Computed values

LDA run on ordered Pd3Zn0.5Hg0.5 (P-6m2) finished: bulk modulus = 198 GPa